Calculated properties

- V3Zn6Al2Ga (C2/m), at 2 GPa: HSE06 hybrid DFT density of states within about 0.4 eV of the Fermi level 0.231 states/eV per atom
- Hf₃Nb₅Ru₄ (I4/mmm), -2% [001] uniaxial strain: r2SCAN+D3(BJ)-ATM+SOC density of states within about 0.4 eV of the Fermi level 0.718 states/eV per atom, energy relative to the unstrained cell 3.171 meV/atom, uniaxial stress, positive in tension -2.994 GPa